First-principles data

Crystal & Case & Functional & Remark & Absolute IR intensity A per cell (E-field perpendicular to the surface) [km/mol] \\
\hline
(101)-oriented alpha-cristobalite SiO₂ with 4.9 Q3 Si-OH surface sites per nm² & band of the bend of OH bonded to Si (mixed with the Si-O stretch of OH bonded to Si; one mode per cell) at the reacting site after the step O-H* + Ir(MeCp)(chd) → O-Ir(chd)* + MeCpH (chd = 1,3-cyclohexadiene), 1.6 nm² cell & DFT-PBEsol & not checked against measurements; the product may have lower forms & 53 \\